First-principles data

With r2SCAN with HSE06 band edges, we obtain for the point defect V_Se in chalcopyrite AgAlSe2 a (2+/0) level relative to the valence band maximum of 0.77 eV, a (2+/0) level's depth below the conduction band minimum of 1.53 eV, a (0/1−) level relative to the valence band maximum of 1.92 eV and a (0/1−) level's depth below the conduction band minimum of 0.38 eV.
Calculations on the point defect N_S in ordered GeSe0.75S0.25 (space group P-1, #2) with r2SCAN+rVV10 with HSE06 band edges (remark: further charges may be stable) yield a (0/1−) level relative to the valence band maximum of 0.17 eV and a (0/1−) level's depth below the conduction band minimum of 1.28 eV.
Calculations on the point defect H_i in Na3SbO3 (space group I-43m, #217) with HSE06 hybrid DFT yield a (1+/0) level relative to the valence band maximum of 2.35 eV, a (1+/0) level's depth below the conduction band minimum of 1.73 eV, a (0/1−) level relative to the valence band maximum of 2.45 eV and a (0/1−) level's depth below the conduction band minimum of 1.63 eV.
With r2SCAN+rVV10 with HSE06 band edges, we obtain for F on Se's site in α-SnSe (space group Pnma) (remark: further charges may be stable) a (1+/1−) level relative to the valence band maximum of 0.97 eV and a (1+/1−) level's depth below the conduction band minimum of 0.08 eV.
Calculations on the Y_Ge-N_O associate in hexagonal GeO2 with HSE06 hybrid DFT (remark: N_O–Y_Ge can rearrange into a lower defect) yield a (0/1−) level relative to the valence band maximum of 3.44 eV, a (0/1−) level's depth below the conduction band minimum of 2.03 eV, a (1−/2−) level relative to the valence band maximum of 3.63 eV and a (1−/2−) level's depth below the conduction band minimum of 1.83 eV.
Calculations on the point defect Li_Zn in Li3Zn2SbO6 (space group C2/m, #12) with r2SCAN with HSE06 band edges (remark: further charges may be stable) yield a (0/1−) level relative to the valence band maximum of 1.04 eV and a (0/1−) level's depth below the conduction band minimum of 3.51 eV.
Calculations on N vacancy in C10H14N8O4S2 (space group P21/c) with HSE06 hybrid DFT (remark: further charges may be stable) yield a (1+/0) level relative to the valence band maximum of 1.65 eV, a (1+/0) level's depth below the conduction band minimum of 3.34 eV, a (0/1−) level relative to the valence band maximum of 2.63 eV and a (0/1−) level's depth below the conduction band minimum of 2.36 eV.
With r2SCAN+rVV10 with HSE06 band edges, we obtain for the point defect S_F in VOF3 (space group P2_1/c, #14) (Wyck. 4e, frac. coords [0.15, 0.64, 0.05]) a (3+/2+) level relative to the valence band maximum of 2.15 eV, a (3+/2+) level's depth below the conduction band minimum of 3.25 eV, a (0/1−) level relative to the valence band maximum of 4.96 eV and a (0/1−) level's depth below the conduction band minimum of 0.44 eV.
Calculations on the point defect V_P in ordered Ga0.75Al0.25P (space group I-42m, #121) with DD-RSH-CAM (remark: further charges may be stable) yield a (3+/1+) level relative to the valence band maximum of 0.22 eV, a (3+/1+) level's depth below the conduction band minimum of 2.15 eV, a (1+/1−) level relative to the valence band maximum of 1.40 eV and a (1+/1−) level's depth below the conduction band minimum of 0.97 eV.
With HSE06 hybrid DFT, we obtain for the point defect V_As in SrMg2As2 (space group P-3m1, #164) (remark: further charges may be stable) a (2+/1+) level relative to the valence band maximum of 0.31 eV, a (2+/1+) level's depth below the conduction band minimum of 1.64 eV, a (1+/0) level relative to the valence band maximum of 1.92 eV and a (1+/0) level's depth below the conduction band minimum of 0.03 eV.
Calculations on the point defect Co_Al in kyanite-type Al2GeO5 (2i site at (0.04, 0.32, 0.3)) with HSE06 hybrid DFT yield a (1+/0) level relative to the valence band maximum of 0.82 eV, a (1+/0) level's depth below the conduction band minimum of 5.22 eV, a (0/1−) level relative to the valence band maximum of 3.20 eV and a (0/1−) level's depth below the conduction band minimum of 2.84 eV.
With HSE06 hybrid DFT, we obtain for the point defect N_Te in ordered ZnTe0.2Se0.8 (space group I-4m2, #119) a (0/1−) level relative to the valence band maximum of 0.09 eV and a (0/1−) level's depth below the conduction band minimum of 1.98 eV.
Calculations on the point defect Ni_Ag in KAgO (space group I4/mmm, #139) with HSE06 hybrid DFT yield a (1+/0) level relative to the valence band maximum of 1.08 eV and a (1+/0) level's depth below the conduction band minimum of 1.86 eV.
Calculations on F on O's site in cotunnite HfO2 (space group Pnma) (site 4c at 0.48 0.25 0.84) with DD-RSH-CAM yield a (1+/0) level relative to the valence band maximum of 5.65 eV and a (1+/0) level's depth below the conduction band minimum of 0.02 eV.
With r2SCAN meta-GGA, we obtain for the Mg_Al-F_O associate in theta-Al2O3 a (0/2−) level relative to the valence band maximum of 5.64 eV.
With r2SCAN with HSE06 band edges, we obtain for the point defect Hg_Se in HgRh2Se4 (space group Fd-3m, #227) (remark: further charges may be stable) a (2+/1+) level relative to the valence band maximum of 0.78 eV and a (2+/1+) level's depth below the conduction band minimum of 0.17 eV.
Calculations on the point defect Ta_W in WS2 (space group P-6m2, #187) (1a site at (0, 0, 0)) with r2SCAN+rVV10 with HSE06 band edges (remark: further charges may be stable) yield a (0/1−) level relative to the valence band maximum of 0.12 eV and a (0/1−) level's depth below the conduction band minimum of 1.56 eV.
With r2SCAN with HSE06 band edges, we obtain for the point defect C_O in NaPO3NH3 (space group P6_3, #173) a (1+/0) level relative to the valence band maximum of 2.36 eV, a (1+/0) level's depth below the conduction band minimum of 4.71 eV, a (0/1−) level relative to the valence band maximum of 5.25 eV, a (0/1−) level's depth below the conduction band minimum of 1.82 eV, a (1−/2−) level relative to the valence band maximum of 5.61 eV and a (1−/2−) level's depth below the conduction band minimum of 1.45 eV.
With r2SCAN+rVV10 with HSE06 band edges, we obtain for the point defect N_Se in InAsSe3 (space group C2/m, #12) (4i site at (0.43, 0, 0.81)) (remark: further charges may be stable) a (2+/0) level relative to the valence band maximum of 0.14 eV, a (2+/0) level's depth below the conduction band minimum of 0.74 eV, a (0/1−) level relative to the valence band maximum of 0.32 eV and a (0/1−) level's depth below the conduction band minimum of 0.56 eV.
With HSE06 hybrid DFT, we obtain for N on O's site in ZrTiO4 (space group P2/c) (site 4g at 0.26 0.44 0.99) (remark: further charges may be stable) a (3+/1−) level relative to the valence band maximum of 1.99 eV and a (3+/1−) level's depth below the conduction band minimum of 2.75 eV.
With DD-RSH-CAM, we obtain for the point defect V_Zn in Cd2ZnSe2S (space group Cmc2_1, #36) (remark: further charges may be stable) a (0/2−) level relative to the valence band maximum of 1.17 eV and a (0/2−) level's depth below the conduction band minimum of 1.42 eV.
Calculations on the point defect H_i in RbOH·H2O (space group Cmc2_1, #36) with HSE06 hybrid DFT yield a (1+/1−) level relative to the valence band maximum of 4.29 eV and a (1+/1−) level's depth below the conduction band minimum of 1.85 eV.
With HSE06 hybrid DFT, we obtain for the point defect V_Tl in TlLuTe2 (space group R-3m, #166) a (0/1−) level relative to the valence band maximum of 0.00 eV and a (0/1−) level's depth below the conduction band minimum of 0.96 eV.
With r2SCAN with HSE06 band edges, we obtain for F on S's site in AgBi2InS5 (space group Cmc21) (site 4a at 0 0.43 0.93) a (1+/0) level relative to the valence band maximum of 1.33 eV and a (1+/0) level's depth below the conduction band minimum of 0.53 eV.